First-principles data

Q: What does DFT (PBEsol) give for Ba<sub>2</sub>GaSnAs (space group No. 11)?
A: The formation energy is -0.8 eV/atom.

Q: What does hybrid DFT (HSE06) give for a neutral Si-site vacancy (V<sub>Si</sub>) in Sc<sub>2</sub>SiO<sub>5</sub> (space group No. 141) (supercell size: 32 atoms)?
A: The theoretical HOMO-LUMO energy gap ΔE<sub>HL</sub> is 2.837 eV, the total spin moment per cell is 4 Bohr magnetons and the maximum atom-resolved spin moment is 0.744 Bohr magnetons.

Task: estimate the DFT (r2SCAN) result for a (100)-oriented surface of Pb<sub>6</sub>S<sub>5</sub>Te (space group No. 12) (10.4 Å slab).
Answer: ionization potential (IP) 4.2 eV

Task: estimate the DFT (r2SCAN) result for Y<sub>6</sub>In<sub>2</sub>NO (space group No. 225).
Answer: unit-cell edge length a 9.580 Å

Task: estimate the DFT (PBEsol) result for CuGa2S3Br (space group P1) (remark: doubtful: it relaxed to a cell whose proportions differ from the given one's by over 8%).
Answer: reciprocal of the direction-averaged inverse hole effective mass 0.909 m_0

Task: estimate the DFT (r2SCAN) result for a (10-11)-oriented surface of trigonal Li<sub>2</sub>ZrF<sub>6</sub> (12.6 Å slab).
Answer: surface energy per unit area 0.5 J/m²

Task: estimate the DFT (r2SCAN) result for K8Au2TeCl5 (space group Fmm2) (close pair).
Answer: theoretical largest energy gap near the Fermi level 1.726 eV and theoretical HOMO-LUMO energy gap ΔE<sub>HL</sub> 1.726 eV

Task: estimate the HSE12s result for GaSnBi (space group Cm).
Answer: electronic density of states near the Fermi level (within about 0.4 eV) 0.437 states/eV per atom

Q: What does hybrid DFT (HSE06) give for neutral W on the Zr site (W<sub>Zr</sub>) in ordered ZrW<sub>0.5</sub>Mo<sub>1.5</sub> (space group No. 166) (supercell size: 24 atoms)?
A: The electronic density of states near the Fermi level (within about 0.4 eV) is 0.396 states/eV per atom.

Q: What does DFT (PBEsol) give for LuBiO4 (space group P2/c) (remark: without LO-TO splitting)?
A: The highest optical phonon frequency at Γ is 630 1/cm.

Q: What does r2SCAN+SOC give for a neutral In-site vacancy (V<sub>In</sub>) in Ag<sub>4</sub>CuIn (space group No. 156) (24 atoms per supercell, pure elements as reference) (remark: doubtful: it includes the strain energy of another functional's geometry)?
A: The defect formation enthalpy ΔH<sub>f</sub> is -0.5 eV.

Q: What does DFT (r2SCAN) give for a (11-20)-oriented surface of SrHSBr (space group No. 186) (7.0 Å slab)?
A: The surface energy per unit area is 0.4 J/m².